Computed values

Compound & Space group & Functional & Result & expt. \\
\hline
orthorhombic As$_4$K$_2$Zn$_5$ & Cmcm & r2SCAN shifted to the HSE06 gap & computed energy difference ΔE (absorption onset minus band gap) 0.43 eV; direct-transition absorption onset at α = 10 × 10⁴ cm⁻¹ 2.03 eV; linear absorption coefficient (direct transitions, 589 nm) 14 per μm; ideal solar cell efficiency for a 0.5 μm thick absorber with direct absorption only 20.5 % & - \\
Mg5Sb4 & Cmce & HSE06 & computed fundamental gap including spin–orbit effects 0.00 eV & - \\
tetragonal aluminum monoxycarbide (Al$_2$CO) & P-4m2 & HSE06 & computed electronic band gap 1.94 eV & - \\
rhombohedral Cl$_3$I$_3$SeTl$_8$ & R-3m & r2SCAN+rVV10 & 6s orbital population per Tl atom (occupied states) 1.9; occupied Tl 6s band centre relative to the VBM -4.32 eV; 6p orbital population per Tl atom (occupied states) 0.9; 4p orbital population per Se atom (occupied states) 4.5; occupied Se 4p band centre relative to the VBM -1.43 eV; 5p orbital population per I atom (occupied states) 5.2 & - \\
YRhGa4Al & P4/mmm & r²SCAN & 4p orbital population per Ga atom (occupied states) 2.0; centre of gravity of the occupied Ga 4p states with respect to the Fermi energy -3.62 eV; 3p orbital population per Al atom (occupied states) 2.0; centre of gravity of the occupied Al 3p states with respect to the Fermi energy -3.38 eV & - \\
orthorhombic N$_3$PuW & Ama2 & r²SCAN & DOS at the Fermi level (SOC included) 0.22 per eV per atom & - \\
CoSO4 & P3121 & HSE06 & max. abs. magnetic moment per Co atom (within atomic spheres) 2.56 μB & CoSO4 (β, Pnma): ordered moment = 3.8 μB (for Co, 4.2 K) \\
La4As2SeS & Imma & r2SCAN+rVV10 & reflectance (λ = 450 nm) 28 %; reflectance (λ = 550 nm) 26 %; reflectance (λ = 633 nm) 17 %; reflectance (λ = 650 nm) 15 % & - \\